DFT results

According to HISS, Cl_i in amorphous InGaZnO$_4$ generated with a cooling rate of 3 K/ps (mean of the values at the individual sites) (remark: a learned potential made the glass; not checked against measurements; a lower hop is often missed; one hop doesn't show how mobile it is) has a minimum Cl jump barrier, charge state -1 of 1.14 eV.
At the HSE06 (relaxed in HSE06) level, interstitial oxygen in amorphous indium gallium oxide (In:Ga = 1:2) (mean of the values at the individual sites) (remark: a learned potential made the glass; not checked against measurements; it may sooner change its charge at most sites; a lower hop is often missed) shows a lowest single-hop barrier (charge 0, the O-O bond passes to another pair of O) of 1.50 eV.
According to r2SCAN, an O vacancy in amorphous Ga-Sn-Zn oxide (Ga:Sn:Zn = 1:2:4) (mean over sites) (remark: a learned potential made the glass; not checked against measurements) has a lowest single-hop barrier, charge +2, vacancy moving of 0.64 eV.
At the DD-PBE0 level, one Cl atom replacing one O atom in amorphous In-Ga-Zn oxide (In:Ga:Zn atomic ratio 3:2:1) (mean of the values at the individual sites) (remark: a learned potential made the glass; not checked against measurements; a lower hop is often missed; one hop doesn't show how mobile it is; the sites that gave a value needn't be typical) shows a minimum Cl jump barrier, charge state +1 of 1.81 eV.